{"formula": "Rh(H₂O)₆³⁺ (aq)", "case": "octahedral, S = 0", "xc": "ωB97M-V/SMD//B3LYP-D4 with no outer waters", "IAO charge on Rh [e]": 1.47, "IAO charge per coordinated H2O (avg.) [e]": 0.26, "maximum hydrogen IAO charge [e]": 0.458}